RPBE//rev-vdW-DF2 run on reaction 3 HfI4(g) + 9/2 N2H4(g) → Hf3N4(s) + 3/2 N2(g) + 2 NH3(g) + 12 HI(g) (remark: this method missed its lab check, putting depositions too far uphill) finished: electronic reaction energy = 2.33 eV, reaction free energy with each gas at 1 bar (200 °C) = -4.14 eV, reaction free energy with each gas at 1 bar (300 °C) = -5.09 eV, reaction free energy with each gas at 1 bar (400 °C) = -6.07 eV
ωB97X-D3(BJ) run on transition state of the gas-phase protolysis Rh(C2H4)2(acac) + N2H4 → Rh(NH2NH)(C2H4)2 + Hacac, singlet path; Hacac: acetylacetone (enol), acac: acetylacetonate finished: H-O distance (forming bond) = 0.99 Å, H-O Mayer bond order (forming bond) = 0.89
LAK on r2SCAN geometries run on In-Ga-Zn oxide (amorphous, 1:3:2 metal atomic ratio), O atom (of those within 4 Å) whose 1s level changes most at an O vacancy (charge +2) (remark: such values missed their lab check; a learned potential made the glass; some sites include a lasting rearrangement of the glass) finished: size of the quadrupole coupling C_Q of ¹⁷O (mean over 33 sites) = 4.07 MHz, size of the quadrupole coupling C_Q of ¹⁷O (lowest of 33 sites) = 1.88 MHz, size of the quadrupole coupling C_Q of ¹⁷O (highest of 33 sites) = 6.64 MHz, scatter (1σ) of the size of the quadrupole coupling C_Q of ¹⁷O (over 33 sites) = 1.27 MHz
rev-vdW-DF2 on r2SCAN+rVV10 geometries run on a-SiBCN containing 8 at.% H (Si28B24N54C8H10 cell), reaction B-C + CH3OH → B-OCH3 + H-C of one molecule with one B-C bond, 3-bond average, typical sites (remark: the same calculation in r2SCAN+rVV10 missed its lab check on reaction energies; the glass is a bond-switching model; this glass's gap and easiest reactions may be those of defects; many such bonds gave no path) finished: reaction energy (from the free gas and the empty glass, negative if favourable) = 0.85 eV
PBEsol on HSE06 geometries run on wurtzite AlN, Zr_Al–Hf_Al complex, charge -1, spin 1/2, about Cs symmetry, nucleus: Al with 4 N at 1.85 to 1.90 Å, 4.12 Å from the atom with the most spin, mean of 2 alike finished: quadrupole coupling eQVzz/h of ²⁷Al = -1.83 MHz, net spin on the atom (in its Voronoi cell) = 0.030 electrons
a collision-limit estimate on ωB97M(2)//PBE0-D3(BJ) run on gas-phase reaction [Mg(OMe)2]2 → 2 Mg(OMe)2 (remark: not checked against measurements) finished: log10 of an upper bound on the high-pressure rate constant in s⁻¹ (200 °C) = -13.6, log10 of an upper bound on the high-pressure rate constant in s⁻¹ (300 °C) = -8.2, log10 of an upper bound on the high-pressure rate constant in s⁻¹ (400 °C) = -4.4
r2SCAN+rVV10 on rescaled r2SCAN geometries run on AlRh (Pm-3m, No. 221), phosphorus trapped by the aluminum vacancy, P coordinated by 8 Rh and 6 Al, vacancy formation energy included, P referenced to P2 gas and removed Al to elemental Al (remark: not checked against measurements) finished: solution energy (without zero-point energy) = 1.62 eV, solution energy (with zero-point energy from r2SCAN) = 1.64 eV
DFT-PBEsol run on clean Si(001)-2×1, band of the rock of GeH2 bonded to Ge (mixed with the wag of H bonded to Ge and Si; rock of GeH2 bonded to two Ge; one mode per cell) at the reacting site after the step Ge2H6(g) → Ge2H5* + H* (at the two atoms of one dimer (bare Si and bare Ge)), 2.4 nm² cell (remark: the product may have lower forms) finished: harmonic wavenumber = 413 cm-1
DFT-r2SCAN run on amorphous gallium-zinc oxide (1:1 Ga:Zn), Zn atom (bonded to 4 O; 3.91 Å from the defect) at interstitial H (charge +1; as a hydroxyl; nearest metals Ga at 2.4 Å, Zn at 2.6 Å, Ga at 3.2 Å, Zn at 3.4 Å and Zn at 3.6 Å) (remark: not checked against measurements; a learned potential made the glass; includes a lasting rearrangement of the glass; without the cell's charged background, about 0.2 eV higher per unit of positive charge; with the core hole its sign may differ) finished: initial-state Zn 1s binding-energy shift (relative to its element's mean in the defect-free film) = -0.13 eV, initial-state Zn 1s binding-energy shift (relative to the same atom without the defect) = -0.21 eV
DFT-HSE06 run on monoclinic HfO2 (P21/c), C on O's site next to La on Hf's site, charge -2, spin 1/2, on the O site with 4 Hf at a mean 2.20 Å, about C1 symmetry, nucleus: Hf with 6 O at 2.09 to 2.26 Å and 1 C at 2.20 Å, 2.2 Å from the atom with the most spin (remark: the isotropic part lacks core polarization) finished: principal ¹⁷⁷Hf hyperfine value (smallest in size) = -20.4 MHz, principal ¹⁷⁷Hf hyperfine value (middle in size) = -22.3 MHz, principal ¹⁷⁷Hf hyperfine value (largest in size) = -23.5 MHz
DFT-r2SCAN run on amorphous In-Ga-Zn oxide (In:Ga:Zn = 1:1:2), O atom (bonded to 1 Ga and 2 Zn; 3.17 Å from the defect) at an O vacancy (charge +2; the missing O was bonded to 2 In, 1 Ga and 1 Zn; nearest metals In at 2.3 Å, Zn at 2.5 Å, Ga at 2.8 Å, In at 2.8 Å and Ga at 3.0 Å) (remark: such values missed their lab check; a learned potential made the glass; the sign means little, as η is near 1) finished: quadrupole coupling C_Q of ¹⁷O = -4.89 MHz, field-gradient asymmetry η = 0.93
PBE0-D3(BJ) on r2SCAN+rVV10 geometries run on amorphous ZnSnO3, reaction Zn-O + HF → Zn-F + H-O of one molecule with one Zn-O bond, at one 1.99 Å bond picked as typical, with the attacked Zn bonded to 4 O, and the leaving O to 4 Zn at angles of 90°, 109° and 113° to the bond (remark: the same calculation in r2SCAN+rVV10 missed its lab check on reaction energies; a learned potential made the glass; other bonds change too; the search is unsure in glasses with a metal; the molecule falls apart with no barrier) finished: reaction energy (from the free gas and the empty glass, negative if favourable) = 0.13 eV
PBE0-D3(BJ) on r2SCAN+rVV10 geometries run on glassy Hf2Si2O5N2, reaction Si-N + HCl → Si-Cl + H-N of one molecule with one Si-N bond, attack on Si bonded to 3 O and 1 N, at one 1.7 Å bond chosen for a low-energy TS, the leaving N linked to 2 Si and 2 Hf with angles of 88°, 121° and 142° to that bond (remark: not checked against measurements; a learned potential made the glass; the search is unsure in glasses with a metal) finished: energy of the molecule beside the bond before it reacts (relative to the free gas and the empty glass) = 0.24 eV
DFT-r2SCAN run on bcc Mo Σ11 (332)[1-10] symmetric tilt grain boundary containing Ar, solute concentration at the boundary of 1 atom/0.93 nm² (remark: only its sign was checked against measurements) finished: Rice-Wang change in the work of separation per solute atom (negative if embrittling) (solute left where the cleavage finds it) = -5.46 eV, change in the work of separation per area (solute left where the cleavage finds it) = -0.94 J/m²
r2SCAN+rVV10 on rescaled PBEsol geometries run on Ir (Fm-3m, No. 225), step running along the [001] direction on the (110) facet, non-reconstructed (320) vicinal slab, 1 ML step height, 6.8 Å terrace width (remark: this method missed its lab check) finished: step formation energy per period = 312 meV, step formation energy per length = 81.2 meV/Å
r2SCAN+rVV10 run on Pca2_1 ZrO2 (010) slab in vacuum (6 cation layers), polar axis along c, 2×1 cell, no passivation, 1 Zr replaced by Al with 1 interstitial H per 54 Å² cell, dopants in the first cation layer (remark: not checked against measurements; the k-mesh can miss a band edge) finished: ionisation energy (face near the dopants) = 7.09 eV, ionisation energy (far face) = 7.99 eV, electron affinity (face near the dopants) = 3.05 eV, electron affinity (far face) = 3.95 eV, calculated band gap (counting any surface states) = 4.04 eV
rev-vdW-DF2 run on C2H5 adlayer on the Al/Ru-terminated RuAl(110) surface, supercell area of 1.01 nm² finished: work function (3.9 per nm²) = 3.04 eV, mean Bader charge per adsorbate (3.9 per nm²) = -0.45 e, work function (4.9 per nm²) = 3.01 eV, mean Bader charge per adsorbate (4.9 per nm²) = -0.40 e, work function (5.9 per nm²) = 3.75 eV, mean Bader charge per adsorbate (5.9 per nm²) = -0.30 e
DFT-HSE06 run on MgO (Fm-3m, No. 225), Hg_Mg, total spin moment of 0 μB in the 0 charge state and 1 μB in the -1 charge state finished: transition level above valence band (0/-1) = 5.65 eV, transition level below conduction band (0/-1) = 0.89 eV
ωB97X-D3(BJ) run on transition state of the gas-phase reaction MoH2Cp2 + Si(NH2)(OSiH3)3 → MoH(NHSi(OSiH3)3)Cp2 + H2, singlet path; second reactant: a molecular model of an amino group on oxide; surface modeled: silicon oxynitride finished: Mo-H distance (breaking bond) = 1.85 Å, Mo-H Mayer bond order (breaking bond) = 0.53, H-N distance (breaking bond) = 1.37 Å, H-N Mayer bond order (breaking bond) = 0.27, Mo-N distance (forming bond) = 2.20 Å, Mo-N Mayer bond order (forming bond) = 0.47
HSE06 ΔSCF on r2SCAN+rVV10 geometries run on (101) surface of α-cristobalite SiO2 with a single-silanol density of 4.9 nm⁻², Cl atom (bonded to Al; accepting 2 H bonds from O) of intact adsorbed AlEt2Cl, adsorbate coverage of 0.61 per nm² (remark: its lab check passed, but had no case like this) finished: core-level Cl 2p3/2 binding energy (from the vacuum level of the adsorbate-free surface, calibrated to one measured line) = 204.56 eV
DFT (LDA) run on layered hexagonal (held flat) Al0.67Sc0.33N with Y on 16.7% of the cation sites, clamped to the wurtzite phase's (0001) plane at +3% biaxial strain, one quasi-random Al24Sc16Y8N48 cell (remark: not checked against measurements) finished: energy relative to the wurtzite film = 33.2 meV per formula unit
RPBE run on B adatom on Re(0001) (remark: the same calculation in r2SCAN+rVV10 missed its lab check on barriers) finished: hopping diffusion barrier in the easiest direction = 0.473 eV
RPBE on r2SCAN+rVV10 geometries run on a shorted capacitor of polar (Pca21) Hf0.5Zr0.5O2 (111) between Rh(111) electrodes, 6 cation planes thick, ordered alloy, fcc Rh strained to fit the film, abrupt single-domain model, polarization counted from cubic fluorite, with 1 O added for each outermost cation at its top interface (remark: not checked against measurements) finished: difference between the polarities in the two interfaces' mean electron barrier (polarized up minus down) = 0.09 eV, energy difference between the polarities (polarized up minus down) = -0.62 J/m²
PBEsol on r2SCAN+rVV10 geometries run on antipolar Pbca Hf0.5Zr0.5O2 (001) slab in vacuum (6 cation layers), indexed on a 10.0 × 5.2 × 5.1 Å cell, Hf and Zr in alternate planes, bare, doped with 1 Ti for Hf per 53 Å² cell, dopants in the second cation layer (remark: the same calculation in r2SCAN+rVV10 missed its lab check; includes a lasting rearrangement of the host) finished: segregation energy from the film's middle (negative if favorable) = -0.209 eV per Ti